Calculated properties

When Ag2PbGeSe4 (I-4) is calculated with PET-OMat-S (machine-learned potential), the E_f is -0.24 eV per atom.